When Tc on Ga's site in wurtzite GaN (P63mc) (charge +2, spin 1, about C3v symmetry, nucleus: Ga with 4 N at 1.92 to 2.02 Å, 3.24 Å from the atom with the most spin, mean of 6 alike) is calculated with PBEsol on HSE06 geometries, the ⁶⁹Ga nuclear quadrupole coupling eQV_zz/h is 27.3 MHz and the spin density integrated over the atom's Voronoi cell is 0.015 electrons.